Calculated properties

| compound | space group | system | method | result |
|---|---|---|---|---|
| ordered Ge0.5Si0.5As | R3m | - | r2SCAN+rVV10 | shear modulus 26 GPa; modulus of elasticity in tension 64 GPa |
| CuPtO2 | Pmmm | - | r2SCAN+U | shear modulus 29 GPa; modulus of elasticity in tension 82 GPa |
| In3AsS3 | Cm | temperature: 300, grain: 50 | Boltzmann equation in PET-MAD, on a structure that the potential relaxed and DFT didn't | average lattice thermal conductivity at 300 K for a grain size of 50 nm (BTE, machine-learning potential) 2.06 W/m-K |
| Y4CoN5 | Immm | - | r²SCAN | atomic volume 13.4 A^3/atom |